{"formula": "slab of Si₀.₅Ge₀.₅(100)-(2×1) with each dimer atom capped by a single H and HCl subsequently added at an areal density of 0.8 nm⁻²", "case": "recoil ejection of GeH2 from the surface, kick along the outward normal to the group GeH2 as a whole, which has 1 Ge-Si and 1 Ge-Ge bonds to the surface and whose Ge lies 1.76 Å below the highest atom, 1.22 nm² cell at 0 K, one trajectory after a recoil of 5.417 eV", "xc": "r2SCAN molecular dynamics", "kinetic energy of the GeH2 along the normal (at 13.99 fs) [eV]": 4.65, "kinetic energy of the GeH2 along the normal (at 31.59 fs) [eV]": 2.98, "kinetic energy of the GeH2 along the normal (at 51.39 fs) [eV]": 1.52, "kinetic energy of the GeH2 along the normal (at 82.85 fs) [eV]": 0.50, "kinetic energy of the GeH2 along the normal (at 142.75 fs) [eV]": 0.17}